Calculations on tetragonal Li2SrPbO4 in I-42m with r2SCAN yield a mass that the first step gives off as O2 of 1.7 %.

Calculations on tetragonal Mn3Sb2 in P-4m2 with r²SCAN+rVV10 yield a largest atomic moment of 4.35 μB, a magnetisation of 0.46 T and a lead of parallel spins over the best other order of -276.5 meV per magnetic atom.

Calculations on orthorhombic CrNbVO6 in Pna21 with r²SCAN+U (remark: the magnetic order is undecided) yield a largest atomic moment of 2.40 μB, a magnetisation of 0.00 T and a lead of parallel spins over the best other order of 0.0 meV per magnetic atom.

With r²SCAN+U, we obtain for rhombohedral TlFe(SO4)2 in R-3 a volume of 14 Å³ per atom.